Simulation summary

SevenNet-l3i5 (machine-learned potential) predicts that HgAlBSnO6 [R3, #146] (remark: doubtful: the cell and its end members may not have kept one structure) has a mixing energy relative to HgB2SnO6 and HgAl2SnO6 in the R-3 structure of 138.9 meV per atom.